Computed values

Compound, Symmetry, System, Method, Remark, Surface energy [J/m²]
NbRh(010) surface, "P2₁/m, No. 11", 13.6 Å film, MACE-MPA-0 (machine-learned potential), -, 2.05
K2PbSeTe, P21/m, "(010) surface, 9.0 Å film", PBEsol+D3, doubtful: it includes the strain energy of another functional's geometry, 0.25
RbCl₂F(010) surface, "Cm, No. 8", 4.6 Å film, DFT (LDA), doubtful: it includes the strain energy of another functional's geometry, 0.16
Ni2CuAl4, R-3m, "(11-20) surface, 4.1 Å film", DFT-r2SCAN, -, 1.57
CaMg₆Zn₆(101̄1) surface, "P6/mmm, No. 191", 4.2 Å film, optB88-vdW, doubtful: it includes the strain energy of another functional's geometry, 1.08
BeAg2SnSe4, I-4, "(100) surface, 14.7 Å film", DFT-r2SCAN, -, 0.75
Co₄PdAl₅(110) surface, "P4/mmm, No. 123", 4.0 Å film, DFT-r2SCAN, -, 2.34
Y₂Pd₂Cu₃(100) surface, "C2/m, No. 12", 4.4 Å film, DFT-r2SCAN, -, 1.25
In4AsSb3, C2/m, "(010) surface, 4.2 Å film", r2SCAN+D3(BJ)-ATM, doubtful: it includes the strain energy of another functional's geometry, 0.49
Cu2MnSiS4, I-42m, "(100) surface, 5.3 Å film", HISS, doubtful: it includes the strain energy of another functional's geometry, 0.61
LaIrGe(112̄0) surface, "P6₃/mmc, No. 194", 4.3 Å film, PET-OMAD-S (machine-learned potential), -, 1.13
Ba₃Se₂Po(101̄0) surface, "P3̄m1, No. 164", 4.1 Å film, DFT-PBEsol, -, 0.64
Mg₂TaN₃(010) surface, "C2/m, No. 12", 13.9 Å film, WC, doubtful: it includes the strain energy of another functional's geometry, 3.19
LiNbO3-type MgTiO₃(112̄0) surface, -, 5.1 Å film, vdW-DF3-opt1, doubtful: it includes the strain energy of another functional's geometry, 1.51
CaPdBi(100) surface, "Pnma, No. 62", 14.8 Å film, DFT-r2SCAN, -, 0.88
Y₆AsSe₅(010) surface, "C2/m, No. 12", 6.0 Å film, DFT-r2SCAN, -, 0.92
Ni₂InSn₂(100) surface, "Pmmn, No. 59", 8.8 Å film, TM, doubtful: it includes the strain energy of another functional's geometry, 1.03
CaZn₂Si₂(100) surface, "I4/mmm, No. 139", 8.3 Å film, DFT (LDA), doubtful: it includes the strain energy of another functional's geometry, 1.03
ScMnRh₂(110) surface, "Fm3̄m, No. 225", 8.7 Å film, DFT-HSE06, doubtful: it includes the strain energy of another functional's geometry, 1.82
YHf4Ru5, P4/mmm, "(110) surface, 9.1 Å film", PET-OMAD-S (machine-learned potential), -, 2.15
CoPd₃Ni₄(100) surface, "I4/mmm, No. 139", 3.7 Å film, DFT-r2SCAN, -, 1.99
In₃Te₂(112̄0) surface, "R3̄m, No. 166", 8.6 Å film, HISS, doubtful: it includes the strain energy of another functional's geometry, 0.27
La₂ScAg(110) surface, "P4mm, No. 99", 20.1 Å film, DFT-r2SCAN, -, 0.79
Ta5Pt, C2/m, "(110) surface, 9.5 Å film", DFT-r2SCAN, -, 2.92
TiMo₂Ga₂(100) surface, "P4/mbm, No. 127", 6.7 Å film, r2SCAN+SOC, doubtful: it includes the strain energy of another functional's geometry, 2.74
Mg₃Sc₄Ru(110) surface, "P4/mmm, No. 123", 4.5 Å film, DFT-PBEsol, -, 1.22
LaRhAgGa₂(100) surface, "P4/nmm, No. 129", 6.5 Å film, DFT-HSE06, doubtful: it includes the strain energy of another functional's geometry, 1.17
Co₄Pt₂Cu(112̄0) surface, "R3̄m, No. 166", 5.2 Å film, DFT-r2SCAN, doubtful: it includes the strain energy of another functional's geometry, 1.96
PtCuAl(112̄0) surface, "P3̄m1, No. 164", 6.4 Å film, EAM (force field), -, 1.67
TiAl₂(101̄0) surface, "P6₃/mmc, No. 194", 13.2 Å film, r2SCAN+rVV10, -, 1.82
NbCoB₂(010) surface, "Pnma, No. 62", 4.7 Å film, PET-OMAD-S (machine-learned potential), -, 3.32
Ru₂CuAl₃(100) surface, "P4/nmm, No. 129", 4.2 Å film, SevenNet-l3i5 (machine-learned potential), -, 1.72